Calculated properties

In the lab, MgS (rock salt, Fm-3m) shows an electronic permittivity of 5.1. When MgS (magnesium monosulfide) [#186] is calculated with r²SCAN, the ε_∞ is 3.76, the minimum optical phonon frequency at q = 0 is 65 cm⁻¹ and the highest optical phonon frequency for q → 0 including the nonanalytic term is 434 cm⁻¹.

When LiAlF₄ (lithium aluminum tetrafluoride) [#14] is calculated with PBEsol, the ε_∞ is 2.05, the minimum optical phonon frequency at q = 0 is 87 cm⁻¹, the highest optical phonon frequency for q → 0 including the nonanalytic term is 800 cm⁻¹ and the inverse effective dielectric constant (1/ε_∞ − 1/ε_0) is 0.344.

When BiCuO2 [P21/m] is calculated with PBEsol, the ε_∞ is 7.46, the minimum optical phonon frequency at q = 0 is 63 cm⁻¹, the highest optical phonon frequency for q → 0 including the nonanalytic term is 668 cm⁻¹ and the average polar-mode frequency ⟨ω⟩ is 105 cm⁻¹.

When O₅Sr₂W [#33] is calculated with r²SCAN, the ε_∞ is 4.05, the minimum optical phonon frequency at q = 0 is 30 cm⁻¹, the highest optical phonon frequency for q → 0 including the nonanalytic term is 874 cm⁻¹ and the average polar-mode frequency ⟨ω⟩ is 95 cm⁻¹.

We ran r²SCAN on Ca₃O₁₂Sc₂Ti₃ [#230] and found that its ε_∞ is 3.93, its minimum optical phonon frequency at q = 0 is 107 cm⁻¹ and its highest optical phonon frequency for q → 0 including the nonanalytic term is 851 cm⁻¹.

We ran r²SCAN on chalcopyrite MgP₂Sn and found that its ε_∞ is 8.13, its minimum optical phonon frequency at q = 0 is 91 cm⁻¹ and its highest optical phonon frequency for q → 0 including the nonanalytic term is 388 cm⁻¹.

We ran r²SCAN on Na₂PdSeTe [#36] and found that its ε_∞ is 8.27, its minimum optical phonon frequency at q = 0 is 24 cm⁻¹ and its highest optical phonon frequency for q → 0 including the nonanalytic term is 222 cm⁻¹.

We ran r²SCAN on KO₄RbW [#12] and found that its ε_∞ is 2.56, its minimum optical phonon frequency at q = 0 is 19 cm⁻¹ and its highest optical phonon frequency for q → 0 including the nonanalytic term is 940 cm⁻¹.

We ran r²SCAN on Li₃NbS₄ [#215] and found that its ε_∞ is 2.96, its minimum optical phonon frequency at q = 0 is 94 cm⁻¹, its highest optical phonon frequency for q → 0 including the nonanalytic term is 490 cm⁻¹ and its average polar-mode frequency ⟨ω⟩ is 383 cm⁻¹.

We ran r²SCAN on CsTlF4 [P4/mmm] and found that its ε_∞ is 2.37, its minimum optical phonon frequency at q = 0 is -30 cm⁻¹ and its highest optical phonon frequency for q → 0 including the nonanalytic term is 515 cm⁻¹.

We ran r²SCAN on SrGeP2S6 [P21] and found that its ε_∞ is 5.69.

We ran r²SCAN on monoclinic lithium metaborate and found that its ε_∞ is 2.55.